{"formula": "tetragonal Pt4GaSi", "sg": "P4/mmm, tetragonal", "xc": "DFT (PBEsol)", "room-temperature resistivity [μΩ-cm]": 3.0}
{"formula": "orthorhombic RhP", "sg": "Pnma, orthorhombic", "xc": "r2SCAN meta-GGA", "room-temperature resistivity [μΩ-cm]": 66.4}
{"formula": "tetragonal LaRh2GeP", "sg": "I4mm, tetragonal", "xc": "DFT (PBEsol)", "room-temperature resistivity [μΩ-cm]": 39.1}
{"formula": "tetragonal Zr2AuAg", "sg": "P4mm, tetragonal", "xc": "DFT (PBEsol)", "room-temperature resistivity [μΩ-cm]": 14.9}
{"formula": "NbRuCu4", "sg": "F-43m", "xc": "r2SCAN meta-GGA", "room-temperature resistivity [μΩ-cm]": 25.0}
{"formula": "YNiAg", "sg": "Cmcm", "case": "on the lattice of YPtAg", "xc": "r2SCAN meta-GGA", "room-temperature resistivity [μΩ-cm]": 25.7}
{"formula": "orthorhombic CuSnSb", "sg": "Pmn2_1, orthorhombic", "xc": "r2SCAN meta-GGA", "room-temperature resistivity [μΩ-cm]": 18.6}
{"formula": "YNiGe", "sg": "P4/nmm", "xc": "r2SCAN meta-GGA", "room-temperature resistivity [μΩ-cm]": 99.1}
{"formula": "OsB", "sg": "I41md", "xc": "DFT (PBEsol)", "room-temperature resistivity [μΩ-cm]": 20.8}
{"formula": "TaTiB4", "sg": "P6/mmm", "xc": "r2SCAN meta-GGA", "room-temperature resistivity [μΩ-cm]": 5.6}
{"formula": "tetragonal ZrTiZn", "sg": "P4/nmm, tetragonal", "xc": "DFT (PBEsol)", "room-temperature resistivity [μΩ-cm]": 66.4}
{"formula": "tetragonal TiNbMo6", "sg": "P4/mmm, tetragonal", "xc": "DFT (PBEsol)", "room-temperature resistivity [μΩ-cm]": 6.0}
{"formula": "ScAuCu", "sg": "Cmcm", "case": "on the lattice of ScNiCu", "xc": "r2SCAN meta-GGA", "room-temperature resistivity [μΩ-cm]": 13.9}
{"formula": "MnP-type NiSi", "sg": "Pnma, orthorhombic", "expt.": "resistivity = 14 μΩ cm", "xc": "r2SCAN meta-GGA", "room-temperature resistivity [μΩ-cm]": 9.3}
{"formula": "tetragonal RhIrCu6", "sg": "P4/mmm, tetragonal", "xc": "r2SCAN meta-GGA", "room-temperature resistivity [μΩ-cm]": 12.0}
{"formula": "hexagonal Ti6AuAs2", "sg": "P-62m, hexagonal", "xc": "DFT (PBEsol)", "room-temperature resistivity [μΩ-cm]": 47.0}
{"formula": "trigonal Ta2V4C3", "sg": "P3m1, trigonal", "xc": "r2SCAN meta-GGA", "room-temperature resistivity [μΩ-cm]": 32.9}
{"formula": "Ru2RhNiAl4", "sg": "Pmm2", "case": "-3% uniaxial strain along [100]", "xc": "DFT (PBEsol)", "room-temperature resistivity [μΩ-cm]": 5.4}
{"formula": "CaAuCu4", "sg": "F-43m", "xc": "DFT (PBEsol)", "room-temperature resistivity [μΩ-cm]": 11.8}
{"formula": "cubic TaHf3C4", "sg": "Pm-3m, cubic", "xc": "DFT (PBEsol)", "room-temperature resistivity [μΩ-cm]": 14.4}
{"formula": "La2AgCuSi2", "sg": "P-6m2", "xc": "DFT (PBEsol)", "room-temperature resistivity [μΩ-cm]": 47.5}
{"formula": "hexagonal Ti4SnPN2", "sg": "P-6m2, hexagonal", "xc": "DFT (PBEsol)", "room-temperature resistivity [μΩ-cm]": 26.0}
{"formula": "monoclinic ZrTaGe2Si2", "sg": "C2/m, monoclinic", "xc": "DFT (PBEsol)", "room-temperature resistivity [μΩ-cm]": 27.6}
{"formula": "monoclinic Nb4C3", "sg": "C2/m, monoclinic", "xc": "r2SCAN meta-GGA", "room-temperature resistivity [μΩ-cm]": 25.5}